InAu2Sb (space group Pmmm, orthorhombic) was studied in PBEsol+SOC, where its mean magnitude of the group velocity on the Fermi surface equals 9.567 10⁵ m/s.
Within r²SCAN, Zr2RuZn (space group P4/mmm, tetragonal) (remark: doubtful) is found to have a mean magnitude of the group velocity on the Fermi surface of 3.748 10⁵ m/s.
CaLa2Ru (space group P4/mmm, tetragonal) was studied in LDA (remark: doubtful), where its mean magnitude of the group velocity on the Fermi surface equals 2.404 10⁵ m/s.
ordered Mg0.5Zn0.5Au (space group P4/mmm, tetragonal) was studied in HISS+SOC (remark: doubtful), where its mean magnitude of the group velocity on the Fermi surface equals 15.32 10⁵ m/s.
Ta3Si (space group I4/mmm, tetragonal) was studied in N12 (remark: doubtful), where its mean magnitude of the group velocity on the Fermi surface equals 3.034 10⁵ m/s.
Within HSEsol, AuAgAl2 (space group P4/mmm) (remark: doubtful) is found to have a mean magnitude of the group velocity on the Fermi surface of 10.99 10⁵ m/s.
Within GGA-PBEsol, ScZrRuCu (space group F-43m, cubic) (keeping the ScZrRuIr lattice) (remark: doubtful) is found to have a mean magnitude of the group velocity on the Fermi surface of 4.091 10⁵ m/s.
ScInGaAl (space group Pmmm) was studied in LDA (remark: doubtful), where its mean magnitude of the group velocity on the Fermi surface equals 5.870 10⁵ m/s.
Within mBEEF, NbRuMo2 (space group F-43m, cubic) (remark: doubtful) is found to have a mean magnitude of the group velocity on the Fermi surface of 3.471 10⁵ m/s.
β-ZrSi (biaxially strained by +3% in the (010) plane) was studied in WC (remark: doubtful), where its mean magnitude of the group velocity on the Fermi surface equals 3.864 10⁵ m/s.
InSb (space group P4/nmm, tetragonal) was studied in LDA (VWN) (remark: doubtful), where its mean magnitude of the group velocity on the Fermi surface equals 5.376 10⁵ m/s.
Mg2InGa (space group P4/mmm) was studied in r²SCAN (remark: doubtful), where its mean magnitude of the group velocity on the Fermi surface equals 10.96 10⁵ m/s.
MgScGa2 (space group P4/mmm) was studied in GGA-PBEsol (remark: doubtful), where its mean magnitude of the group velocity on the Fermi surface equals 7.675 10⁵ m/s.
In2Se (space group P-3m1, trigonal) (keeping the In2Te lattice) was studied in WC (remark: doubtful), where its mean magnitude of the group velocity on the Fermi surface equals 4.991 10⁵ m/s.
Within GGA-PBEsol, RuCu3 (space group P-6m2, hexagonal) (remark: doubtful) is found to have a mean magnitude of the group velocity on the Fermi surface of 4.418 10⁵ m/s.
Pt2Si (space group Immm, orthorhombic) (keeping the Cu2Si lattice) was studied in LDA (remark: doubtful), where its mean magnitude of the group velocity on the Fermi surface equals 5.521 10⁵ m/s.
In2SbS (space group P4/mmm, tetragonal) was studied in TM (remark: doubtful), where its mean magnitude of the group velocity on the Fermi surface equals 9.318 10⁵ m/s.
Ca3Sn (space group Pm-3m, cubic) was studied in PBEsol+D3(BJ) (remark: doubtful), where its mean magnitude of the group velocity on the Fermi surface equals 2.082 10⁵ m/s.
Within r²SCAN, NiAu3 (space group I4/mmm, tetragonal) (remark: doubtful) is found to have a mean magnitude of the group velocity on the Fermi surface of 5.590 10⁵ m/s.
TiMo2Ru (space group F-43m) (at 9 GPa) was studied in N12, where its mean magnitude of the group velocity on the Fermi surface equals 2.986 10⁵ m/s.
Within HSE06, NiAs-type PdTe (under uniaxial strain of +2.4% in the [1-100] direction) (remark: doubtful) is found to have a mean magnitude of the group velocity on the Fermi surface of 6.791 10⁵ m/s.
AuCa (space group Cmcm, orthorhombic) was studied in HSE06 (remark: doubtful), where its mean magnitude of the group velocity on the Fermi surface equals 5.277 10⁵ m/s.
WRuNi2 (space group I4/mmm, tetragonal) was studied in WC (remark: doubtful), where its mean magnitude of the group velocity on the Fermi surface equals 2.476 10⁵ m/s.
Within HSE06, RhPt2Zn (space group Cmmm, orthorhombic) (biaxially strained by -4.5% in the (001) plane) is found to have a mean magnitude of the group velocity on the Fermi surface of 5.682 10⁵ m/s, a strain energy E_s of 74.93 meV atom⁻¹ and an average in-plane stress (σ_xx + σ_yy)/2 (tensile > 0) of -19.55 GPa.